Computed values

DFT (PBEsol) predicts that a Fe$_3$B$_4$(0 1 0) slab in Immm, No. 71 (film 7.4 angstroms in thickness) has a surface energy of 3.04 J/m2.

SG4 predicts that a Sb$_4$SeTe$_5$(0 1 0) slab in Imm2, No. 44 (film 12.3 angstroms in thickness) (remark: doubtful: it includes the strain energy of another functional's geometry) has a surface energy of 0.09 J/m2.